First-principles data

Crystal	Symmetry	Method	Remark	E_f [eV atom⁻¹]
AsO8PZn3	P1	SCAN+rVV10	doubtful: it includes the strain energy of another functional's geometry	-1.9
Ag3CuIn	Pnma	GGA-PBEsol	-	0.0